{"compound": "ordered CdS0.4Se0.4Te0.2", "space_group": "I-4m2", "method": "Stillinger-Weber (force field)", "shear modulus (Hill average) [GPa]": 30.49, "Young's modulus (Hill average) [GPa]": 76.80, "elastic constant C11 [GPa]": 93.01, "elastic constant C12 [GPa]": 27.35, "elastic constant C13 [GPa]": 37.53, "elastic constant C33 [GPa]": 88.31}
{"compound": "HfIn2O6Zn", "space_group": "R-3", "method": "SevenNet-l3i5 (machine-learned potential)", "shear modulus (Hill average) [GPa]": 52.35, "Young's modulus (Hill average) [GPa]": 138.7, "elastic constant C11 [GPa]": 230.4, "elastic constant C12 [GPa]": 118.9, "elastic constant C13 [GPa]": 77.04, "elastic constant C33 [GPa]": 191.6}
{"compound": "Mg2SnTe3", "space_group": "Immm", "method": "DFT-PBEsol", "shear modulus (Hill average) [GPa]": 27.02, "Young's modulus (Hill average) [GPa]": 68.40, "Poisson's ratio (Hill average)": 0.266, "longitudinal speed of sound in a polycrystal [km/s]": 3.930, "transverse speed of sound in a polycrystal [km/s]": 2.220, "elastic Debye temperature [K]": 242.8}
{"compound": "AsCaSY", "space_group": "P4/mmm", "method": "SevenNet-0 (machine-learned potential)", "shear modulus (Hill average) [GPa]": 32.98, "Young's modulus (Hill average) [GPa]": 83.57, "elastic constant C11 [GPa]": 104.5, "elastic constant C12 [GPa]": 51.17, "elastic constant C13 [GPa]": 27.25, "elastic constant C33 [GPa]": 118.1}
{"compound": "C4MoNbTa2", "space_group": "Cmm2", "method": "MACE-MPA-0 (machine-learned potential)", "shear modulus (Hill average) [GPa]": 105.9, "Young's modulus (Hill average) [GPa]": 287.4}
{"compound": "CN3Nb2Ti2", "space_group": "Cmmm", "method": "PET-MAD-S 1.6 (machine-learned potential)", "shear modulus (Hill average) [GPa]": 137.6, "Young's modulus (Hill average) [GPa]": 354.5, "Poisson's ratio (Hill average)": 0.288, "longitudinal speed of sound in a polycrystal [km/s]": 8.306, "transverse speed of sound in a polycrystal [km/s]": 4.531, "elastic Debye temperature [K]": 689.4}
{"compound": "ordered Mg0.25Cd0.5Zn0.25Te", "space_group": "Pm", "method": "PET-OMAD-S (machine-learned potential)", "shear modulus (Hill average) [GPa]": 14.83, "Young's modulus (Hill average) [GPa]": 39.68, "Poisson's ratio (Hill average)": 0.338, "longitudinal speed of sound in a polycrystal [km/s]": 3.384, "transverse speed of sound in a polycrystal [km/s]": 1.675, "elastic Debye temperature [K]": 175.6}
{"compound": "GaIn2PSb2", "space_group": "P3m1", "method": "PET-MAD-S 1.6 (machine-learned potential)", "shear modulus (Hill average) [GPa]": 24.90, "Young's modulus (Hill average) [GPa]": 64.00, "elastic constant C11 [GPa]": 85.38, "elastic constant C12 [GPa]": 31.99, "elastic constant C13 [GPa]": 29.02, "elastic constant C33 [GPa]": 96.56}
{"compound": "Bi2Sb2SnTe7", "space_group": "P-3m1", "method": "PBE+D3(BJ)", "shear modulus (Hill average) [GPa]": 26.35, "Young's modulus (Hill average) [GPa]": 65.16, "elastic constant C11 [GPa]": 80.39, "elastic constant C12 [GPa]": 18.20, "elastic constant C13 [GPa]": 29.83, "elastic constant C33 [GPa]": 56.16}
{"compound": "ordered GaTe0.5Se0.5", "space_group": "P3m1", "method": "rev-vdW-DF2", "shear modulus (Hill average) [GPa]": 17.29, "Young's modulus (Hill average) [GPa]": 42.71, "elastic constant C11 [GPa]": 77.74, "elastic constant C12 [GPa]": 20.46, "elastic constant C13 [GPa]": 10.69}
{"compound": "Co3Ni2Si10", "space_group": "I4/mmm", "method": "MACE-MPA-0 (machine-learned potential)", "shear modulus (Hill average) [GPa]": 67.64, "Young's modulus (Hill average) [GPa]": 181.4, "elastic constant C11 [GPa]": 298.0, "elastic constant C12 [GPa]": 108.1, "elastic constant C13 [GPa]": 165.1, "elastic constant C33 [GPa]": 242.4}
{"compound": "W3MoS6Te2", "space_group": "Pm", "method": "PET-OMAD-S+D3(BJ) (machine-learned potential)", "shear modulus (Hill average) [GPa]": 43.32, "Young's modulus (Hill average) [GPa]": 108.3, "Poisson's ratio (Hill average)": 0.249}